Formula, Symmetry, System, Method, Surface formation energy [J/m2]
GaAl5N6 (10-10), #157, slab thickness = 4.7 Å, GGA-PBE, 2.28
rock-salt lead(II) telluride (001), -, slab thickness = 12.9 Å, PET-OMAD-S (machine-learned potential), 0.19